Simulation summary

W5N6 in #193 by r2SCAN => shear modulus 242 GPa, Young's modulus 591 GPa
Mn3FeAl4 in #123, (104) facet by r2SCAN => surface energy 1.56 J/m2